Computed values

PBE+rVV10L gives HfZr3C3N (space group C2/m) (remark: doubtful: it includes the strain energy of another functional's geometry) a ΔE_mix vs. I4/mmm HfZr3N4 and I4/mmm HfZr3C4 of -45.63 meV atom⁻¹.